Computed values

HSE06 hybrid DFT predicts that gadolinium-doped wurtzite AlN (25% of cation sites) (stress-free, one quasi-random Al36Gd12N48 cell, single domain) (remark: not checked against measurements) has an e33 of 1.71 C/m², an e31 of -0.72 C/m², an e15 of -0.43 C/m² and an e31,eff of a substrate-clamped thin film of -1.45 C/m².